CaZn5As4 (P-3m1) by PET-MAD-S 1.6 (machine-learned potential) => second-order elastic constant C11 70.12 GPa, second-order elastic constant C12 95.73 GPa, second-order elastic constant C13 33.48 GPa, second-order elastic constant C33 114.0 GPa, second-order elastic constant C44 -41.37 GPa
MgCd2Sn2S5 (R-3m), on the lattice of MgCd2Sn2Se5 by r²SCAN => second-order elastic constant C11 69.17 GPa, second-order elastic constant C12 30.51 GPa, second-order elastic constant C13 21.45 GPa, second-order elastic constant C33 80.92 GPa, second-order elastic constant C44 -0.11 GPa
Ge3Sc (P6_3/mmc) by PET-OMat-S (machine-learned potential) => second-order elastic constant C11 125.9 GPa, second-order elastic constant C12 67.13 GPa, second-order elastic constant C13 41.92 GPa, second-order elastic constant C33 80.97 GPa, second-order elastic constant C44 -0.24 GPa
CsCl-type NpTe by r²SCAN (remark: doubtful) => second-order elastic constant C11 99.70 GPa, second-order elastic constant C12 86.81 GPa, second-order elastic constant C44 -1.79 GPa
CaSc2Te4 (I422), constrained to the CaAl2Te4 lattice by r²SCAN => second-order elastic constant C11 19.64 GPa, second-order elastic constant C12 37.25 GPa, second-order elastic constant C13 25.97 GPa, second-order elastic constant C33 114.1 GPa, second-order elastic constant C44 -18.62 GPa
Ru5Co3 (Im-3m) by PET-OMat-S (machine-learned potential) (remark: doubtful: the cell is unstable against strain in DFT) => second-order elastic constant C11 142.0 GPa, second-order elastic constant C12 250.6 GPa, second-order elastic constant C44 141.2 GPa
C5Nb2Si2V (P3m1) by PET-OMat-S (machine-learned potential) => second-order elastic constant C11 298.9 GPa, second-order elastic constant C12 127.9 GPa, second-order elastic constant C13 129.3 GPa, second-order elastic constant C33 308.2 GPa, second-order elastic constant C44 -41.50 GPa
AlLaSe3 (R-3c) by PBEsol (remark: doubtful: the cell is unstable against strain in DFT) => second-order elastic constant C11 93.36 GPa, second-order elastic constant C12 87.49 GPa, second-order elastic constant C13 51.12 GPa, second-order elastic constant C33 91.32 GPa, second-order elastic constant C44 4.69 GPa
AuF6V (R-3) by PBEsol (remark: doubtful: the cell is unstable against strain in DFT) => second-order elastic constant C11 19.40 GPa, second-order elastic constant C12 17.04 GPa, second-order elastic constant C13 16.39 GPa, second-order elastic constant C33 29.72 GPa, second-order elastic constant C44 -3.11 GPa
BaHMgP (P4/nmm), constrained to the BaMgAsH lattice by SevenNet-0 (machine-learned potential) => second-order elastic constant C11 82.04 GPa, second-order elastic constant C12 21.15 GPa, second-order elastic constant C13 16.90 GPa, second-order elastic constant C33 -25.29 GPa, second-order elastic constant C44 16.43 GPa
F6SbTl (R-3) by PBEsol => second-order elastic constant C11 5.63 GPa, second-order elastic constant C12 0.97 GPa, second-order elastic constant C13 3.23 GPa, second-order elastic constant C33 8.15 GPa, second-order elastic constant C44 5.26 GPa
ScAlO3 (R-3c) by HSE06 (remark: doubtful: the cell is unstable against strain in DFT) => second-order elastic constant C11 156.7 GPa, second-order elastic constant C12 477.5 GPa, second-order elastic constant C13 92.63 GPa, second-order elastic constant C33 339.0 GPa, second-order elastic constant C44 108.4 GPa